Calculated properties

AlGa$_{2}$N$_{3}$ [Cmc2$_{1}$, #36], lattice fixed to that of AlIn$_{2}$N$_{3}$
functional: PBEsol
minimum optical phonon frequency ω$_{min}$ at the Γ point (imaginary modes negative): 145.1 1/cm

LaFeIrSi$_{2}$ [C2, #5]
functional: r²SCAN
mean atomic volume: 17.0 Å^3/atom

B$_{8}$P$_{6}$SbAs [Amm2, #38], uniaxial [001] strain of -2.4%
functional: DD-RSH-CAM
computed VBM–CBM gap: 1.43 eV

CaAs [P6$_{3}$/mmc, #194], input structure: wurtzite (B4)
functional: LDA
DOS within ~0.2 eV of E$_{F}$: 1.434 states/eV per atom
average Fermi velocity: 2.198 10⁵ m/s
relative total energy (P$\bar{6}$2m phase taken as zero): 548.2 meV atom⁻¹